DFT results

When an Y substitutional on Zr neighboring a vacancy on the O sublattice in zircon-type ZrSiO$_{4}$ (charge 0, spin 1/2, about Cs symmetry, nucleus: Zr with 7 O at 2.08 to 2.25 Å, 3.14 Å from the atom with the most spin) is calculated with PBEsol on HSE06 geometries (remark: this charge is never the stable one; the isotropic part is numerically unsure by about 3 MHz; the isotropic part lacks core polarization), the ⁹¹Zr Fermi contact term A$_{iso}$ is 3.01 MHz.

When a Cl substitutional on O neighboring a Sc substitutional on Zr in m-ZrO$_{2}$ (charge -1, spin 1/2, on the O site with 3 Zr at a mean 2.09 Å, about C1 symmetry, nucleus: Zr with 7 O at 2.05 to 2.30 Å, 3.29 Å from the atom with the most spin) is calculated with HSE (remark: hardly checked against measurements for such a metal; much of the isotropic part may be the PAW potential's error; the isotropic part is numerically unsure by about 3 MHz; the orbital term is left out, and may be large; the isotropic part lacks core polarization), the ⁹¹Zr Fermi contact term A$_{iso}$ is 5.79 MHz.

We ran PBEsol on HSE06 geometries on an Al substitutional on Zr neighboring a vacancy on the O sublattice in ZrHfO$_{4}$ in Pc (polar orthorhombic phase, Hf and Zr in alternate (001) planes, charge 0, spin 1/2, on the O site with 2 Hf and 2 Zr at a mean 2.19 Å, about C1 symmetry, nucleus: Zr with 6 O at 2.04 to 2.24 Å, with the most spin) (remark: hardly checked against measurements for such a metal; much of the isotropic part may be the PAW potential's error; the isotropic part is numerically unsure by about 3 MHz; the orbital term is left out, and may be large; the isotropic part lacks core polarization) and found that its ⁹¹Zr Fermi contact term A$_{iso}$ is -78.2 MHz.